Compound, Space group, System, Theory, Remark, Total spin magnetic moment of the cell [μB], Largest local spin magnetic moment μ_spin [μB]
OsAl2, I4/mmm, "Hg substituting for Al, under -1.6% of biaxial strain in the (001) plane, 1 in 32", PBEsol, doubtful, 0.003, 0.000